Calculated properties

In₂AlBAs₄ [Amm2, no. 38] / GGA-PBEsol / mean atomic volume: 23 Å³ per atom
Pd-Au compound Pd₅Au [P4/mmm, no. 123] / r2SCAN+rVV10 (remark: doubtful) / DOS near EF (about ±0.2 eV): 1.614 states/eV per atom
Zn₃PI₃ [Pm, no. 6] / GGA-PBEsol / B0: 29 GPa
Rb₄OBrI [I4mm, no. 107], fixed K₄OBrI cell / DD-RSH-CAM / theoretical direct gap Eg,dir: 3.877 eV